DFT results

- monoclinic MnNiV$_2$O$_7$ (No. 5): HSE12 (remark: not the ground state; doubtful: it includes the strain energy of another functional's geometry) mixing enthalpy with respect to C2/m Ni$_2$V$_2$O$_7$ and C2/m Mn$_2$V$_2$O$_7$ -3.246 meV atom⁻¹